DFT results

Cu in Fm-3m, atomic S_ads on the (100) face, unreconstructed, with the step along [011], on the vicinal (9 -1 1) surface with terraces 11.4 Å wide, one S per 7.6 Å of step, with S in the terrace's middle, bonded to 4 Cu of the terrace
functional: PBEsol
remark: converged only to about 0.04 eV
change in the work function from the clean surface's: 0.15 eV